Calculated properties

| compound | symmetry | case | functional | remark | result |
|---|---|---|---|---|---|
| polar Pca2₁ phase of Hf0.5Zr0.5O2 with 6.25 cat.% Al and Cl on 3.12% of anion sites | - | unstressed, one Hf15Zr15Al2O62Cl2 SQS, +P to −P along the lowest unconstrained path located, 32 f.u. switched | HSE06 on r2SCAN+rVV10 geometries | not checked against measurements | polarization switching barrier 27.0 meV per formula unit |
| Au | Fm-3m, no. 225 | F–vacancy complex, fluorine uptake from HF with H2 evolution, at a site bordered by 12 Au, counting the cost of creating the vacancy | r2SCAN+rVV10 on rescaled r2SCAN geometries | not checked against measurements; it has a very soft mode at the vacancy, so its vibrations are rough | dissolution energy with r2SCAN zero-point correction 1.59 eV |